DFT results

1. Ti2Ru5AlB2 (#127): r2SCAN average Bader charge of Ti 1.54 e, average Bader charge of Ru -0.90 e, average Bader charge of Al 1.97 e, average Bader charge of B -0.26 e
2. Mg3InBi (#2): r2SCAN+rVV10 average Bader charge of Mg 1.33 e, average Bader charge of In -1.87 e, average Bader charge of Bi -2.11 e
3. Y3RuIn (#69): r2SCAN average Bader charge of Y 1.38 e, average Bader charge of Ru -2.47 e, average Bader charge of In -1.66 e
4. Zr4Co3Cu (#25): r2SCAN average Bader charge of Zr 1.36 e, average Bader charge of Co -1.40 e, average Bader charge of Cu -1.23 e
5. CdMnIn2Cl6 (R-3): r2SCAN+U+rVV10 average Bader charge of Cd 1.24 e, average Bader charge of Mn 1.47 e, average Bader charge of In 0.83 e, average Bader charge of Cl -0.73 e
6. La6TiGe2S14 (#143): r2SCAN average Bader charge of La 1.94 e, average Bader charge of Ti 1.49 e, average Bader charge of Ge 1.44 e, average Bader charge of S -1.14 e
7. SrLa2Pt2 (#127): r2SCAN average Bader charge of Sr 0.90 e, average Bader charge of La 1.36 e, average Bader charge of Pt -1.81 e
8. Cs3MoS4 (Pnma): r2SCAN+rVV10 average Bader charge of Cs 0.81 e, average Bader charge of Mo 1.52 e, average Bader charge of S -0.99 e